Computed values

Within HSE03, rhombohedral sodium azide (R3̄m) is found to have a calculated VBM–CBM gap of 5.2 eV.
F substituting for O in infinite-layer SrCuO2 (P4/mmm) (1 in 16) was studied in SCAN+rVV10 (remark: doubtful: it includes the strain energy of another functional's geometry), where its energy of substitution equals -1.6 eV.
Within r2SCAN, Sc6MgZnO2 (Fm-3m) is found to have a speed of sound (shear waves, polycrystal) of 4.468 km/s and a Debye temperature Θ_D from the average sound velocity of 568.7 K.
Within LDA, Br incorporated on the Te sublattice (site 2 of 4) in trigonal InGa₇Te₄S₄ (P3m1) (1 of 12 replaced) (remark: doubtful: it includes the strain energy of another functional's geometry) is found to have an energy of substitution of -0.4 eV.